First-principles data

| Formula | Functional | Remark | Result |
|---|---|---|---|
| interface of CdMgS (Cd content 31.25%) with In0.0625Al0.0625Ga0.875As, coherently strained to (110)-oriented GaAs | HSE06+SOC | - | valence band step from In0.0625Al0.0625Ga0.875As to Cd0.3125Mg0.6875S -2.15 eV; theoretical band gap of Cd0.3125Mg0.6875S 3.52 eV; theoretical band gap of In0.0625Al0.0625Ga0.875As 1.27 eV |
| PtSn2 (110) (Fm-3m)/TiSi (001) (Pnma) interface | r2SCAN+rVV10 | - | work per unit area to separate the interface into two free surfaces 1.79 J m⁻²; shortest interatomic distance across the interface 2.45 angstrom; work function difference (PtSn2 minus TiSi) 0.545 eV |
| P42/mnm IrO2(101) on P42/mnm TiO2(101) | r2SCAN+rVV10 | this method failed a lab check: work of separation | work per unit area to separate the interface into two free surfaces 3.59 J m⁻² |
| RbLaS2 (10-14) (R-3m)/BaSnO3 (110) (Pm-3m) junction | r2SCAN+rVV10 with HSE06 band edges | - | valence band step from BaSnO3 to RbLaS2 2.17 eV; conduction band step from BaSnO3 to RbLaS2 3.02 eV |
| interface between V3Hf and a-HfO2 | r²SCAN | a learned potential made the glass; this method failed a lab check: effective work function on HfO₂ | EWF 3.52 eV |
| 2D heterostructure BiTeI/ZrSSe | HSE06 with r2SCAN's spin-orbit shift | - | theoretical band gap of ZrSSe 1.38 eV; theoretical band gap of BiTeI 1.17 eV |
| Nb3Te (100) (Pm-3n)/Ca2Ta2O7 (100) (Fd-3m) interface, fit 2 | r2SCAN+rVV10 | - | shortest interatomic distance across the interface 1.86 angstrom; interface dipole -0.529 eV |
| Mo5Si3 (101) (I4/mcm)/AlN (11-20) (P63mc) interface | r2SCAN+rVV10 | this method failed a lab check: work of separation | work per unit area to separate the interface into two free surfaces 2.65 J m⁻² |
| CoAl(110) on Hf-ended SrHfO3(101) (orthorhombic perovskite structure) | r2SCAN+rVV10 | this method failed a lab check: a work of adhesion's change between two substrates | reversible work per unit area to separate the interface into two free surfaces 1.79 J m⁻²; work of adhesion (capped at twice the metal surface energy) 1.79 J m⁻²; θc 109 deg |
| P63/mcm Zr5Si3(10-11) on P63/mmc Tm(0001) | r2SCAN+rVV10 | - | work per unit area to separate the interface into two free surfaces 2.88 J m⁻²; shortest interatomic distance across the interface 2.79 angstrom; work function difference (Zr5Si3 minus Tm) 0.0414 eV |
| Pd (100) (Fm-3m) on ZnIn2Te4 (100) (I-4) | r2SCAN+rVV10 with HSE06 band edges | this method failed a lab check: a barrier's change between two metals on one substrate | electron Schottky barrier 1.42 eV; hole Schottky barrier 0.0257 eV |
| Ag (100) (Fm-3m)/MgSe (100) (Fm-3m) interface | r2SCAN+rVV10 | this method failed a lab check: work of separation | work per unit area to separate the interface into two free surfaces 0.747 J m⁻² |
| NbGa3 (112) (I4/mmm)/Cu (100) (Fm-3m) interface, fit 4 | r2SCAN+rVV10 | - | work per unit area to separate the interface into two free surfaces 3.02 J m⁻²; shortest interatomic distance across the interface 2.37 angstrom; work function difference (NbGa3 minus Cu) -0.172 eV |
| Hf2S (10-10) (P63/mmc) on BaMgF4 (010) (Cmc21) | r2SCAN+rVV10 with HSE06 band edges | this method failed a lab check: a barrier's change between two metals on one substrate | electron Schottky barrier 2.50 eV; hole Schottky barrier 6.96 eV |
| MoTe2 monolayer contacted by Ga (010) | r2SCAN+rVV10 with HSE06 band edges | this method failed a lab check: a barrier's change between two contacts, against spectra | electron Schottky barrier 0.494 eV; hole Schottky barrier 0.882 eV |
| Zn (0001)/CaF2 (111) stack | r2SCAN+rVV10 | this method failed a lab check: a work of adhesion's change between two substrates | reversible work per unit area to separate the interface into two free surfaces 0.360 J m⁻²; work of adhesion (capped at twice the metal surface energy) 0.357 J m⁻²; θc 112 deg |